Simulation summary

crystal; symmetry; case; method; result
orthorhombic Zr8Pt4Zn3Hg; #71; -; MACE-MPA-0 (machine-learned potential); volume per atom 19.1 A^3/atom
SrTiO3; R3m; -; SevenNet-l3i5+D3(BJ) (machine-learned potential); energy relative to the P4mm phase -0.02 meV/atom
rhombohedral Mg2Mn3S2Te3; #160; -; MACE-MPA-0 (machine-learned potential); "elastic constant C44 9.29 GPa; Poisson's ratio from the Hill-averaged bulk and shear moduli 0.345; polycrystalline P-wave velocity 3.887 km/s; speed of sound (shear waves, polycrystal) 1.892 km/s; Debye temperature from elastic constants 206.1 K"
orthorhombic ordered Mg0.5Zn0.5S; #26; ε_[010] = -1.2%, uniaxial; MS2; hole effective mass (harmonic mean over directions) 0.750 m0